| compound | symmetry | case | method | remark | result |
|---|---|---|---|---|---|
| CrAgSeTe(11$\bar{2}$0) surface | R3m, rhombohedral | 3.8 Å thick | PBEsol | - | workfunction 4.63 eV |
| Sc2ZnSnO6 | R3 | N substituting for O (site 2 of 2), 16.7% N | PBEsol | - | length of lattice vector a 5.383 Å; length of lattice vector c 14.27 Å; average of the 4 shortest interatomic distances from the doping site 2.180 Å; volume change per atom 1.696 % |
| VWMo$_2$S$_8$ | Pmm2, orthorhombic | - | GFN1-xTB (tight binding) | doubtful: it relaxed to a cell whose proportions differ from the given one's by over 8% | average volume per atom 16.8 Å^3/atom |
| Al$_3$Ga$_4$Sb$_7$ | Cm, monoclinic | Mg$_{Ga}$ (site 3 of 4), 1-in-12 replacement | r²SCAN | - | length of lattice vector a 7.555 Å; lattice parameter b 4.361 Å; length of lattice vector c 25.00 Å; average of the 4 shortest interatomic distances from the doping site 2.761 Å; volume change per atom 0.696 % |
| AgZr2 | I4/mmm | (001) surface, 12.1 Å film | PBEsol | - | surface energy γ 2.46 J/m² |
| Pb2ZrTiO6 | P4mm | neutral Zr interstitial, 30-atom cell, from the pure elements | PET-OMAD-S (machine-learned potential) | - | defect formation energy 2.13 eV |
| α-PbF2 | Pnma | (010) surface, 3.9 Å film | PBEsol | - | surface energy γ 0.22 J/m² |
| NiFeB$_2$ | P2$_1$/m, monoclinic | - | PBEsol | - | minimum nearest-neighbour distance 1.794 Å |
| MoTiTe$_4$ | C2/m, monoclinic | 2D sheet, 1L | rev-vdW-DF2 | - | N(E) within ~0.2 eV of E$_F$ 0.662 states/eV per atom |
| ZrHfSi$_2$O$_8$ | I$\bar{4}$m2, tetragonal | - | GW (G₀W₀@PBE) | - | computed bandgap 6.75 eV |
| chalcopyrite copper indium telluride(110) surface | - | 6.5 Å thick | LDA | - | ionization energy 5.00 eV |
| HgSnSeTe | R3m, rhombohedral | 2D sheet, 4 layers thick | PBE+D3(BJ) | doubtful | workfunction 4.54 eV |
| ordered Ba$_{0.5}$Sr$_{0.5}$O | - | (11$\bar{2}$0)-oriented slab, ≈8-Å-thick layer, film plane {110} in the underlying cubic frame, outermost Ba exchanged for Ca | PBE | - | ionization energy 3.40 eV |
| AuP$_2$I | Pmma, orthorhombic | - | PBEsol | - | ρ$_{calc}$ 6.823 g/cm³; mean distance to the closest neighbouring atom 2.457 Å; length of lattice vector a 12.06 Å; lattice parameter b 3.652 Å; length of lattice vector c 4.264 Å; average bond length from P to its 3 closest atoms 2.326 Å |
| In$_2$CuCoLi$_4$ | R3m, rhombohedral | - | PBEsol | doubtful | largest single-site spin moment (m$_{max}$) 0.262 μ_B |
| InGaAs2 | P3m1 | (11-20) surface, 6.3 Å film | r2SCAN+D3(BJ) | - | electron affinity χ 4.35 eV |